Q: What does r²SCAN+rVV10 give for the reaction O-WCl4* + H2O + H2O → O-WCl3(OH)* + HCl + H2O (co-reactant's ligand exchange; following O-H* + WCl5 → O-WCl4* + HCl; the grafted W is bonded to one O and one OH of the surface) on hydroxylated α-cristobalite SiO2(101) with 4.9 single silanols per nm² (A = 1.63 nm² per surface cell)?
A: The formed W-O bond length in the final state (FS) is 1.87 Å.